First-principles data

Crystal & Space group & Case & Functional & Result \\
\hline
BiIn$_{3}$Se$_{6}$ & #11 & - & MACE-MPA-0+D3(BJ) (machine-learned potential) & bulk modulus 31 GPa \\
CdB$_{2}$GeO$_{6}$ & #148 & substitutional Si on the B site, substituted fraction x = 1/8 & hybrid DFT (HSE06) & calculated widest gap near the Fermi level 4.338 eV; calculated gap between filled and empty levels 0.000 eV \\
VPd$_{3}$ & #221 & substitutional Ge on the Pd site, substituted fraction x = 1/24 & DFT (LDA) & spin polarisation near the Fermi level 80.91 %; largest spin moment on one atom 1.697 μB \\
Li4NbSnF12 & C2/m & - & DFT-PBEsol & energy of mixing from Li2SnF6 and Li2NbF6 in the P-31m structure 1.065 meV/atom \\